| formula | space group | case | method | remark | result |
|---|---|---|---|---|---|
| H3PO4 + Si(OH)(SiH3)3 → Si(OH)(SiH3)2(OP(O)(OH)2) + SiH4 in water | - | un-ionized molecules at 1 M in pure water, without explicit solvation | ωB97M-V/C-PCM//B3LYP-D4 | checked against only a few measurements | G(products) − G(reactants) at 25 °C -98.6 kJ/mol |
| HfO2/Si(001) stack | - | Si atom (bonded to 1 H at 1.48 Å and 3 Si at 2.34 to 2.40 Å; 0.6 Å into the Si from the interface) in a stack | PBEsol ΔSCF on HSE06 geometries | atoms' shifts narrowly missed their lab check; one small model of the interface; the frozen core made Si's shifts 12% too large in test molecules | ΔBE(Si 2p) vs. the mean in the Si interior -0.05 eV; Si 2p BE shift due to initial-state effects, relative to the average BE inside the Si -0.19 eV; final-state (relaxation) component of the Si 2p chemical shift referenced to the mean peak position inside the silicon 0.14 eV |
| beta-gallium sesquioxide | - | interstitial arsenic | HSE06 | - | d_NN(As–O) at q = +5 1.81 Å; d_NN(As–O) at q = +3 1.71 Å; d_NN(As–O) at q = +1 1.97 Å; d_NN(As–O) at q = -1 1.71 Å |
| oxygen vacancy in amorphous In–Zn–O (In:Zn = 1:1) | - | structure 6, 162 atoms per cell, E_F = E_C, μ = ½E(O2) | HISS | a learned potential made the glass; not checked against measurements | formation energy at the most stable site in charge state +2 3.15 eV; formation energy at the most stable site in charge state 0 2.81 eV |
| gaseous TiI3 | - | name: titanium triiodide | PBE0-D3(BJ)//ωB97X-D3(BJ) | not checked against measurements | adiabatic ionization energy (AIE) 8.30 eV; adiabatic electron affinity (AEA) 2.57 eV |
| gaseous TiCl4(OH2) | - | name: aquatetrachlorotitanium | ωB97X-D3(BJ) | - | Hirshfeld atomic charge of Ti 0.39 e; minimum Hirshfeld charge on a single Cl atom -0.16 e; Hirshfeld charge of the most positive chlorine atom -0.13 e; Hirshfeld charge on the aqua ligand 0.19 e |
| gas-phase reaction Cu(dmap)2 → CuH(dmap) + CH3N(CH3)CH2C(CH3)O | - | dmap: 1-dimethylamino-2-propoxide | rev-vdW-DF2//PBE0-D3(BJ) | not checked against measurements | ΔH_r(T = 298 K) 175.2 kJ/mol |
| the reaction Ni(dmap)2(g) + 2 SiH3CH3(g) → NiSi2(s) + 2 CH3CHCHN(CH3)CH3(g) + 2 CO(g) + 7 H2(g) | - | dmap: 1-dimethylamino-2-propoxide | RPBE//rev-vdW-DF2 | this method missed its lab check, putting depositions too far uphill | electronic energy of reaction 2.82 eV; thermodynamic driving force as ΔG of reaction at 200 °C, each gas at 1 bar -3.61 eV; thermodynamic driving force as ΔG of reaction at 300 °C, each gas at 1 bar -4.72 eV; thermodynamic driving force as ΔG of reaction at 400 °C, each gas at 1 bar -5.84 eV |
| the gas-phase dissociation AlCl(OEt)⁺ → AlCl⁺ + OEt | - | - | ωB97M-V//ωB97X-D3(BJ) | not checked against measurements; a structure keeps a stray imaginary mode | energy change on dissociation at 0 K 4.79 eV |
| an O vacancy holding one H in amorphous In-Ga-Zn oxide (In:Ga:Zn = 1:1:4) | - | mean over 3 sites with 4 Zn around the site | HSE06 | a learned potential made the glass; not checked against measurements; leaves out levels buried in the valence band; some of its traps are shallow in r2SCAN, and may ionise in a larger cell | occupied Kohn–Sham defect level relative to the CBM, q = -1 -0.73 eV |
| gaseous ZrO(OH) | - | name: hydroxooxozirconium | PBE0-D3(BJ)//ωB97X-D3(BJ) | not checked against measurements | ionization energy without geometry relaxation 6.80 eV; adiabatic ionization energy (AIE) 6.71 eV; vertical EA 1.03 eV; adiabatic electron affinity (AEA) 1.08 eV; VDE (anion) 1.12 eV |
| gaseous MoCl4I | - | name: tetrachloroiodomolybdenum | ωB97X-D3(BJ) | - | θ_max(Cl–Mo–I) 117 deg |
| diamond cubic elemental silicon | Fd-3m, No. 227 | interstitial arsenic, most stable configuration of each charge state | HSE06 | - | lowest principal elastic dipole moment at charge +1 and E_F = E_v (positive sign: defect expands the lattice) 10.3 eV; intermediate principal value of the elastic dipole tensor (positive = expansive) for charge state +1, Fermi level at the VBM 10.7 eV; highest elastic dipole principal value for the defect with charge +1, Fermi level at the top of the valence band (expansion positive) 21.1 eV |
| the reaction Al(N(CH3)2)3(g) + Ir(CH2CHCH2)(CO)3(g) → IrAl(s) + 3 CH3NCH2(g) + 3/2 C2H4(g) + 3 CO(g) + H2(g) | - | - | rev-vdW-DF2 | this method missed its lab check, putting depositions too far uphill | electronic energy of reaction 4.58 eV; thermodynamic driving force as ΔG of reaction at 200 °C, each gas at 1 bar -0.65 eV; thermodynamic driving force as ΔG of reaction at 300 °C, each gas at 1 bar -1.60 eV; thermodynamic driving force as ΔG of reaction at 400 °C, each gas at 1 bar -2.55 eV |
| one Cd atom on free-standing monolayer h-BN with a four-atom hole (one B and its three neighbours) | - | - | RPBE on r²SCAN+rVV10 geometries | not checked against measurements | penetration barrier through the sheet from the landing site 3.21 eV |
| gas-phase dissociative ionization e⁻ + CaMe2 → CaMe⁺ + CH3 + 2 e⁻ | - | - | B2GP-PLYP-D3(BJ)//ωB97X-D3(BJ) | not checked against measurements | thermodynamic threshold energy at 0 K 7.52 eV |